crystal, case, method, remark, result
host O atom near the interface of a-SiO2 on a-InGaZnO4, "5.6 Å into the amorphous SiO2 from interface 1, total charge +1, reaction: O-H → H on another O, sought towards the channel's middle", r2SCAN + harmonic transition-state theory, one path at one site in one model; only H's modes are counted; no tunnelling; not checked against measurements, "ratio of forward rate constants for H and D, kf(H)/kf(D), at 125 °C 4.0; ratio of forward rate constants for H and D, kf(H)/kf(D), at 400 °C 2.5"
"dangling bond on a silicon atom with two nitrogen and one oxygen nearest neighbors, in the vicinity of the Si2N2O/Si(001) interface", "3.5 Å into the amorphous Si2N2O from interface 1, total charge 0, reaction: Si-H + H′2 → Si-H′ + HH′", r2SCAN + harmonic transition-state theory, one path at one site in one model; only H's modes are counted; no tunnelling; not checked against measurements, "ratio of forward rate constants for H and D, kf(H)/kf(D), at 125 °C 2.3; ratio of forward rate constants for H and D, kf(H)/kf(D), at 400 °C 2.1; kH/kD for the reverse reaction at 125 °C 1.8; kH/kD for the reverse reaction at 400 °C 1.9"